Simulation summary

Q: What does r2SCAN+rVV10 give for a 4-atom Ni cluster on the hydroxylated m-HfO2 (-111) surface, with terminal and bridging OH coverages of 2.3 and 2.3 nm⁻² (energetically preferred flat adsorption geometry)?
A: The d_min(Ni-Ni) in the cluster is 2.24 Å, the distance to the nearest surface O atom is 1.93 Å, the net Bader charge of the cluster is 0.33 e, the Hirshfeld net spin population N↑ − N↓ of the cluster is 4.1 Bohr magnetons and the adhesion energy of the cluster to the support, without cluster relaxation energy (positive = attractive) is 5.91 eV.

Task: estimate the r2SCAN+rVV10 result for a 2-atom Ni nanocluster on Mo(110) with O occupying threefold hollows in a (2×1) superstructure at 50% of a monolayer (lowest energy found, reactions with the surface allowed) (remark: it reacts with the surface, and a lower structure may well be missing).
Answer: d_min(Ni-Ni) in the cluster 2.50 Å, distance to the nearest surface Mo atom 2.34 Å, net Bader charge of the cluster -0.29 e, Hirshfeld net spin population N↑ − N↓ of the cluster 0.0 Bohr magnetons and adhesion energy of the cluster to the support, without cluster relaxation energy (positive = attractive) 5.84 eV

Task: estimate the r2SCAN+rVV10 result for a 2-atom Ni cluster on β-Si3N4(10-10) with 4.5 NH2 and 4.5 NH per nm² (lowest heaped or upright form) (remark: may include a change of the surface itself; an atom lies within the surface).
Answer: d_min(Ni-Ni) in the cluster 2.20 Å, distance to the nearest surface N atom 2.02 Å, net Bader charge of the cluster -0.05 e, Hirshfeld net spin population N↑ − N↓ of the cluster 1.9 Bohr magnetons and adhesion energy of the cluster to the support, without cluster relaxation energy (positive = attractive) 2.62 eV